{"compound": "orthorhombic Ra2CdO3", "space_group": "Imm2", "method": "HSE06 hybrid DFT", "theoretical min. direct gap [eV]": 2.71, "theoretical Eg^SOC [eV]": 1.83}
{"compound": "monoclinic Ba11Bi4Te5", "space_group": "Cc", "method": "HSE06 hybrid DFT", "theoretical min. direct gap [eV]": 1.59}
{"compound": "rock-salt SrO", "space_group": "Fm-3m", "measured": "smallest direct gap = 5.79 eV (NaCl structure, 2 K, at X)", "method": "r2SCAN meta-GGA", "theoretical min. direct gap [eV]": 3.88}
{"compound": "trigonal PmSmF6", "space_group": "P321", "method": "HSE06 hybrid DFT", "remark": "4f levels left out", "theoretical min. direct gap [eV]": 10.09}
{"compound": "monoclinic Ti2Si2O7", "space_group": "C2/m", "method": "r²SCANh", "theoretical min. direct gap [eV]": 2.41, "calculated density [g cm⁻³]": 3.63, "signed distance to the hull of all other phases (positive above) [meV atom⁻¹]": 12}
{"compound": "monoclinic Cd5Al4S11", "space_group": "C2", "method": "HSE06 hybrid DFT", "theoretical min. direct gap [eV]": 3.27}
{"compound": "monoclinic Ca4Ni3O10", "space_group": "P21/c", "method": "HSE06 hybrid DFT", "theoretical min. direct gap [eV]": 2.31}
{"compound": "rhombohedral AcFeO3", "space_group": "R-3c", "method": "HSE06 hybrid DFT", "theoretical min. direct gap [eV]": 3.77, "calculated density [g cm⁻³]": 8.75, "signed distance to the hull of all other phases (positive above) [meV atom⁻¹]": -88}